With r2SCAN meta-GGA, we obtain for Ca2Mg15In2 in R-3m an electrons per atom (filled shells, In 5s) of 1.6, a band centre from the Fermi level (filled shells, In 5s) of -5.42 eV, an electrons per atom (filled shells, In 5p) of 3.4 and a band centre from the Fermi level (filled shells, In 5p) of -2.43 eV.
With r2SCAN meta-GGA, we obtain for the titanium cobalt germanide Ti$_2$Co$_3$Ge in P6$_3$/mmc an electrons per atom (filled shells, Ge 4p) of 3.3 and a band centre from the Fermi level (filled shells, Ge 4p) of -4.31 eV.
Calculations on the barium strontium bismuth sulfide Ba$_3$SrBi$_2$S in Immm with r2SCAN+rVV10 yield an electrons per atom (filled shells, Ba 5p) of 6.0, a band centre from the valence band top (filled shells, Ba 5p) of -13.86 eV, an electrons per atom (filled shells, Bi 6s) of 1.9, a band centre from the valence band top (filled shells, Bi 6s) of -9.45 eV, an electrons per atom (filled shells, Bi 6p) of 4.9 and a band centre from the valence band top (filled shells, Bi 6p) of -0.94 eV.
Calculations on Sc$_2$MnGa$_3$ intermetallic in Fmmm with r2SCAN meta-GGA yield an electrons per atom (filled shells, Ga 4p) of 2.5 and a band centre from the Fermi level (filled shells, Ga 4p) of -3.07 eV.
Calculations on PbSbO$_2$Cl in Cmcm with r2SCAN meta-GGA yield an electrons per atom (filled shells, Pb 6s) of 1.9, a band centre from the valence band top (filled shells, Pb 6s) of -6.05 eV, an electrons per atom (filled shells, Pb 6p) of 1.0, a band centre from the valence band top (filled shells, Pb 6p) of -3.45 eV, an electrons per atom (filled shells, Sb 5s) of 1.5 and a band centre from the valence band top (filled shells, Sb 5s) of -6.50 eV.
With r2SCAN meta-GGA, we obtain for Tb$_3$Rh$_3$Ga$_8$ intermetallic in Immm an electrons per atom (filled shells, Ga 4p) of 2.2 and a band centre from the Fermi level (filled shells, Ga 4p) of -3.28 eV.
With r2SCAN meta-GGA, we obtain for YTiZn$_4$ intermetallic in F-43m an electrons per atom (filled shells, Y 4d) of 2.9, a band centre from the Fermi level (filled shells, Y 4d) of -1.81 eV, an electrons per atom (filled shells, Ti 3d) of 3.0, a band centre from the Fermi level (filled shells, Ti 3d) of -0.77 eV, an electrons per atom (filled shells, Zn 3d) of 10 and a band centre from the Fermi level (filled shells, Zn 3d) of -7.32 eV.
With r2SCAN meta-GGA, we obtain for PuRhGa intermetallic in P-62m an electrons per atom (filled shells, Pu 6d) of 2.4, a band centre from the Fermi level (filled shells, Pu 6d) of -2.84 eV, an electrons per atom (filled shells, Pu 5f) of 5.3, a band centre from the Fermi level (filled shells, Pu 5f) of -1.12 eV, an electrons per atom (filled shells, Rh 4d) of 8.2 and a band centre from the Fermi level (filled shells, Rh 4d) of -2.73 eV.
With r2SCAN+U+rVV10, we obtain for NiPNO$_5$ in Pmn2$_1$ an electrons per atom (filled shells, Ni 3d) of 8.1, a band centre from the valence band top (filled shells, Ni 3d) of -2.80 eV, an electrons per atom (filled shells, P 3p) of 1.0, a band centre from the valence band top (filled shells, P 3p) of -5.15 eV, an electrons per atom (filled shells, N 2p) of 2.4 and a band centre from the valence band top (filled shells, N 2p) of -8.32 eV.
With r2SCAN+U, we obtain for TlCu2ZrF8 in C2/m an electrons per atom (filled shells, Tl 6s) of 1.9, a band centre from the Fermi level (filled shells, Tl 6s) of -4.55 eV, an electrons per atom (filled shells, Tl 6p) of 0.4, a band centre from the Fermi level (filled shells, Tl 6p) of -5.67 eV, an electrons per atom (filled shells, Cu 3d) of 9.5 and a band centre from the Fermi level (filled shells, Cu 3d) of -2.96 eV.
Calculations on Cu$_3$Ag$_2$Ga$_8$ intermetallic in P2/m with r2SCAN meta-GGA yield an electrons per atom (filled shells, Cu 3d) of 9.7, a band centre from the Fermi level (filled shells, Cu 3d) of -3.76 eV, an electrons per atom (filled shells, Ag 4d) of 9.7, a band centre from the Fermi level (filled shells, Ag 4d) of -5.56 eV, an electrons per atom (filled shells, Ga 4s) of 1.2 and a band centre from the Fermi level (filled shells, Ga 4s) of -6.38 eV.
With r2SCAN+U+rVV10, we obtain for the potassium manganese indium bromide KMn$_2$InBr$_6$ in C2/c an electrons per atom (filled shells, In 5p) of 0.9, an electrons per atom (filled shells, Br 4p) of 5.6 and a band centre from the valence band top (filled shells, Br 4p) of -2.61 eV.
Calculations on BaCaMgAu$_2$ intermetallic in I-4m2 with r2SCAN meta-GGA yield an electrons per atom (filled shells, Ba 5p) of 6.0, a band centre from the Fermi level (filled shells, Ba 5p) of -14.18 eV, an electrons per atom (filled shells, Au 5d) of 9.8 and a band centre from the Fermi level (filled shells, Au 5d) of -4.80 eV.
With r2SCAN meta-GGA, we obtain for TaFe$_2$Rh intermetallic in P4/mmm an electrons per atom (filled shells, Ta 5d) of 4.0, a band centre from the Fermi level (filled shells, Ta 5d) of -3.24 eV, an electrons per atom (filled shells, Fe 3d) of 6.7, a band centre from the Fermi level (filled shells, Fe 3d) of -2.48 eV, an electrons per atom (filled shells, Rh 4d) of 8.3 and a band centre from the Fermi level (filled shells, Rh 4d) of -3.40 eV.
With r2SCAN+U, we obtain for hexagonal LuFeO$_3$ in P6$_3$cm an electrons per atom (filled shells, Lu 5d) of 1.2, a band centre from the valence band top (filled shells, Lu 5d) of -3.29 eV, an electrons per atom (filled shells, Lu 4f) of 14, a band centre from the valence band top (filled shells, Lu 4f) of -2.02 eV, an electrons per atom (filled shells, Fe 3d) of 5.7 and a band centre from the valence band top (filled shells, Fe 3d) of -5.97 eV.
Calculations on CrFe$_2$Rh$_3$ intermetallic in Cmmm with r2SCAN meta-GGA yield an electrons per atom (filled shells, Cr 3d) of 4.9, a band centre from the Fermi level (filled shells, Cr 3d) of -1.95 eV, an electrons per atom (filled shells, Fe 3d) of 6.4, a band centre from the Fermi level (filled shells, Fe 3d) of -3.95 eV, an electrons per atom (filled shells, Rh 4d) of 8.4 and a band centre from the Fermi level (filled shells, Rh 4d) of -3.07 eV.